Calculated properties

r2SCAN on r2SCAN+rVV10 geometries gives a surface Ti atom (bonded to 6 O; 1.5 Å below the adsorbate-free surface's top heavy atom) beside intact adsorbed BuPO3H2 on anatase TiO$_2$(001) hydroxylated to 4.7 terminal OH groups/nm² (coverage 0.78 × 10¹⁴ cm⁻²) (remark: the real surface's full reconstruction is left out) a Bader effective charge of titanium in the ground state of 2.28 e and a Q$_{Bader}$ of Ti (final state, incl. core-hole charge) of 2.10 e. r2SCAN on r2SCAN+rVV10 geometries predicts that a surface Ti atom (bonded to 5 N, and to C of the adsorbate; 0.1 Å below the adsorbate-free surface's top heavy atom; one of 2 alike) beside intact adsorbed CF on clean TiN(100) slab (coverage 0.86 × 10¹⁴ cm⁻²) (remark: at best metastable, as a reacted form is lower) has a Bader effective charge of titanium in the ground state of 1.82 e and a Q$_{Bader}$ of Ti (final state, incl. core-hole charge) of 1.46 e.